First-principles data

Within r2SCAN+D3(BJ), an isolated sheet of Hf2ZrSnS8 in C2/m (1-layer-thick film) is found to have an ionization energy of 6.87 eV.
AlBP2(100) in Pmn21 (5.2 Å slab) was studied in r2SCAN+D3(BJ), where its calculated band gap equals 0.90 eV.
Within r2SCAN, a germanium atom occupying a sulfur lattice site (GeS) (site 4 of 5) in ZnS in Cm (1 of 20 replaced) (remark: doubtful) is found to have a substitution energy of 4.37 eV.
A sodium atom occupying a magnesium lattice site (NaMg) in MgCN2 in R-3m (1 of 16 replaced) was studied in r2SCAN, where its substitution energy equals 3.04 eV.
Within r2SCAN, an indium atom occupying a tin lattice site (InSn) in NiCuSn2 in P-3m1 (1 of 18 replaced) is found to have a substitution energy of 0.07 eV.
Within r2SCAN, a gallium atom occupying an aluminum lattice site (GaAl) in Y3AlN in Pm-3m (1 of 7 replaced) is found to have a lattice constant a of 4.764 Å, a mean distance from the doped site to its 12 nearest neighbours of 3.364 Å and a change in volume per atom of -0.281 %.
Within PBEsol, a gallium atom occupying a zinc lattice site (GaZn) in kesterite Cu2ZnGeTe4 (1 of 4 replaced) is found to have a substitution energy of 0.36 eV.
A manganese atom occupying a chromium lattice site (MnCr) in NaCrF6 in R-3 (1 of 4 replaced) was studied in MVS, where its density of states within about 0.4 eV of the Fermi level equals 0.509 states/eV per atom, its spin polarisation near the Fermi level equals 99.87 %, its net spin moment of the cell equals 5 μB and its largest spin moment on one atom equals 2.359 μB.